LDA (VWN) run on HfZr4N5 in I4/mmm, #139 finished: density of states within about 0.2 eV of the Fermi level = 0.330 states/eV per atom
PBEsol+D3 run on Cs3Cl2Br in P-3m1 (remark: doubtful) finished: hole mass (harmonic mean over directions) = 2.822 m_e
MS1 run on Ca2Pt4AgSb3 in P-4m2, #115 (remark: doubtful: it includes the strain energy of another functional's geometry) finished: formation energy = -0.72 eV/atom
r2SCAN run on UCo2Ge2 in I4/mmm, #139 finished: net magnetic moment = 0.78 μB/atom
r2SCAN run on Ir2As3N in P2_1, #4 finished: calculated smallest direct gap = 0.486 eV
PBEsol+SOC run on Pb2RuBiO6 in Fm-3m, #225 finished: largest spin moment on one atom = 1.818 μB, largest orbital moment on one atom, in size = 0.052 μB
rSCAN run on Au8In in I4/mmm, #139 (remark: doubtful: it includes the strain energy of another functional's geometry) finished: formation energy = -0.06 eV/atom
MACE-MPA-0 (machine-learned potential) run on Ti6CrCo5 in Cmmm, #65 finished: formation energy = -0.34 eV/atom
DD-PBE0 run on C6H8N10O10 in P-1, +0.5% biaxial strain in the (001) plane finished: calculated band gap = 5.06 eV
HISS run on Pb4MgSe2Te3 in I4mm, #107 finished: calculated smallest direct gap = 1.018 eV
PET-OMat-S (machine-learned potential) run on AgAu7CuSn2 in Cm, #8, uniaxial strain ∥ [100]: -1.5% finished: volume = 19.2 Å³/atom
SOGGA run on InAu2Bi in P-1 finished: density of states within about 0.4 eV of the Fermi level = 0.347 states/eV per atom
PET-MAD-S 1.6 (machine-learned potential) run on orthorhombic ZnGeN2, uniaxially strained by +2% along [001], zero transverse strain finished: energy relative to the unstrained cell = 5.136 meV/atom, uniaxial stress, positive in tension = 7.211 GPa
r2SCAN+D4 run on Cu2InAlO4 in P2/m, #10 finished: calculated smallest direct gap = 1.512 eV
PET-OMat-S (machine-learned potential) run on Co3Cu3C2 in R32, #155 finished: formation energy = 0.28 eV/atom
MS2 run on MgAl2SnO6 in P-3m1, #164 finished: hole mass (harmonic mean over directions) = 1.245 m_e
HSE06 run on Li2ZnGeS4 in Pmn2_1, #31 finished: density = 2.908 g/cm³, mean distance to the nearest neighbour = 2.272 Å, lattice constant a = 7.462 Å, lattice constant b = 6.849 Å, lattice constant c = 6.261 Å, mean distance from the Li site to its 4 nearest neighbours = 2.417 Å; vs lab value: Li2ZnGeS4 (α, orthorhombic): density 2.922 g/cm³ (X-ray density)
PET-MAD-S 1.6 (machine-learned potential) run on Lu3Se2S in Immm, #71 finished: bulk modulus = 95 GPa
HSE06 run on GaAl4As4Sb in Imm2, -1.5% biaxial strain in the (001) plane finished: lattice constant a = 4.023 Å, lattice constant b = 4.023 Å, lattice constant c = 29.22 Å, density = 4.207 g/cm³, mean distance to the nearest neighbour = 2.473 Å, shortest distance from As to its first shell of neighbours = 2.457 Å
r2SCAN run on Zr2AuZn3 in R-3m, #166 finished: formation energy = -0.37 eV/atom
PBEsol run on TiGe2O6 in P-31m, #162 finished: volume = 9.6 Å³/atom
MS0 run on FeGe2 in P4/mmm, #123, non-spin-polarized finished: volume = 14.0 Å³/atom
r2SCAN+D4 run on LiSb3O4F2 in Amm2, #38 finished: formation energy = -1.77 eV/atom
PBEsol run on Y6Si2PTe3 in C2/m, #12, +2% isotropic strain within the (001) plane finished: density of states within about 0.4 eV of the Fermi level = 0.255 states/eV per atom, energy relative to the unstrained cell = 7.732 meV/atom, mean in-plane stress, positive in tension = 2.354 GPa
r2SCAN run on TiFe5Co3 in Imm2, #44 (remark: doubtful) finished: density = 7.798 g/cm³, mean distance to the nearest neighbour = 2.450 Å, lattice constant a = 2.911 Å, lattice constant b = 8.529 Å, lattice constant c = 8.644 Å, mean distance from the Fe site to its 12 nearest neighbours = 2.613 Å
MACE-MPA-0+D3(BJ) (machine-learned potential) run on ScHTeSe in Cmc2_1, #36 (remark: doubtful: it relaxed to a cell whose proportions differ from the given one's by over 8%) finished: lowest optical phonon at the zone centre (negative if imaginary) = 46.07 cm⁻¹
r2SCAN run on Ti4MoWNi2 in P4/mmm, #123 finished: formation energy = -0.22 eV/atom
PBEsol run on BaAuSeF in P4/nmm, #129 finished: mean electron effective mass = 0.21 m_e
PET-OMat-S (machine-learned potential) run on Co5NiCu in I4mm, #107 finished: volume = 11.0 Å³/atom
HSE06 run on Si3C2Sn in P3m1, #156, 4 GPa finished: volume = 14.7 Å³/atom
LDA+SOC run on He in P6_3/mmc, #194, 1.5 GPa finished: calculated smallest direct gap = 17.77 eV
rVV10 run on C12H16Cl2AgN4O2 in P-1, #2 finished: volume = 10.0 Å³/atom